Relaxed structures from a DFT study of a free-standing 1.28 nm thick (001) film of RhSi (Pnma); 16 atomic layers, both faces Si-terminated and cut 0.93 Å above the next Rh layer

They can include metastable forms, forms that only their symmetry keeps from distorting, and reference structures, such as a clean host or a free molecule. Many lattices were held, and may come from another functional.

A film (8 Rh and 8 Si atoms), relaxed in PBEsol:
16
Lattice="3.0909 0 0 0 5.5466 0 0 0 27" pbc="T T F"
Si 2.318 3.947 7.741
Rh 0.773 5.533 8.516
Rh 0.773 2.732 9.057
Si 2.318 1.036 9.997
Si 0.773 4.504 10.689
Rh 2.318 2.803 11.62
Rh 2.318 0.018 12.221
Si 0.773 1.736 13.13
Si 2.318 3.81 13.87
Rh 0.773 5.528 14.779
Rh 0.773 2.744 15.38
Si 2.318 1.042 16.311
Si 0.773 4.511 17.003
Rh 2.318 2.815 17.943
Rh 2.318 0.014 18.484
Si 0.773 1.6 19.259

A film (8 Rh and 8 Si atoms), relaxed in r2SCAN:
16
Lattice="3.0909 0 0 0 5.5466 0 0 0 27" pbc="T T F"
Si 2.318 3.959 7.692
Rh 0.773 5.541 8.489
Rh 0.773 2.744 9.018
Si 2.318 1.037 9.976
Si 0.773 4.509 10.668
Rh 2.318 2.797 11.615
Rh 2.318 0.011 12.205
Si 0.773 1.74 13.129
Si 2.318 3.807 13.871
Rh 0.773 5.535 14.795
Rh 0.773 2.75 15.385
Si 2.318 1.038 16.332
Si 0.773 4.509 17.024
Rh 2.318 2.802 17.982
Rh 2.318 0.006 18.511
Si 0.773 1.588 19.308
